DFT results

1. amorphous Ga-Zn oxide (Ga:Zn = 1:5), nearest metal to an H on metal at an O vacancy holding one H (charge -1; with two electrons trapped on metals): HSE06 ΔSCF on r²SCAN geometries (remark: not checked against measurements; a learned potential made the glass; some sites may ionize in a larger cell; most sites are probably less stable than at charge +1) 1σ scatter in ΔEB(Ga 2p) over 4 sites where the atom is Ga 0.38 eV